Computed values

Ca-Pd-In compound Ca2PdIn (space group #123), neutral point defect Ca_Pd, 32-atom simulation cell | r²SCAN+SOC | density of states N(E) averaged over approximately E_F ± 0.4 eV 0.536 states/eV per atom
ordered TiTa0.5Nb0.5Co2Al2 (space group #8) | DFT-PBEsol | density of states N(E) averaged over approximately E_F ± 0.4 eV 0.685 states/eV per atom | mixing enthalpy with respect to Amm2 TiTaCo2Al2 and Amm2 TiNbCo2Al2 -0.361 meV atom⁻¹
hafnium phosphide Hf3P (space group #63) | rMS-RPBEl | density of states N(E) averaged over approximately E_F ± 0.4 eV 0.653 states/eV per atom
zinc niobium fluoride ZnNbF6 (space group #149), neutral point defect Ar_i, 24-atom simulation cell | hybrid DFT (HSE06) (remark: doubtful: the run may have ended in a false, metastable or unconverged electronic or spin state) | density of states N(E) averaged over approximately E_F ± 0.4 eV 0.283 states/eV per atom
Mg-Ga compound MgGa2 (space group #139), point defect In_Mg, 1 of 9 replaced | DFT (r2SCAN) | density of states N(E) averaged over approximately E_F ± 0.4 eV 0.373 states/eV per atom
ordered Hf1.5Zr1.5C2N (space group #164), neutral point defect v_Hf (next to 6 C), 36-atom simulation cell | OFR2 | density of states N(E) averaged over approximately E_F ± 0.4 eV 0.193 states/eV per atom
Ca-Mg-Pd compound CaMg8Pd4 (space group #12), point defect Zr_Ca, 1 of 4 replaced | BEEF-vdW | density of states N(E) averaged over approximately E_F ± 0.4 eV 0.468 states/eV per atom
zirconium tantalum molybdenum sulfide ZrTaMo2S8 (space group #25), point defect W_Mo (site 1 of 2), 1 of 4 replaced | r²SCAN+SOC | density of states N(E) averaged over approximately E_F ± 0.4 eV 0.447 states/eV per atom
palladium selenide Pd5Se2 (space group #2), point defect P_Se, 1 of 8 replaced | DFT-PBEsol | density of states N(E) averaged over approximately E_F ± 0.4 eV 0.605 states/eV per atom
ordered W0.25Mo0.75Ge1.25Si0.75 (space group #99), neutral point defect Si_Mo (next to 9 Ge and 1 Si), 48-atom simulation cell | DFT-PBEsol | density of states N(E) averaged over approximately E_F ± 0.4 eV 0.255 states/eV per atom
nickel gold tin antimonide NiAuSn8Sb10 (space group #65) | r²SCAN+rVV10 | density of states N(E) averaged over approximately E_F ± 0.4 eV 0.521 states/eV per atom
Cu3Au-type Pt3V, point defect Ge_V, 1 of 8 replaced | DFT (LDA) | density of states N(E) averaged over approximately E_F ± 0.4 eV 1.014 states/eV per atom | spin polarization P close to the Fermi level 59.02 % | maximum spin magnetic moment on a single atom 1.500 μB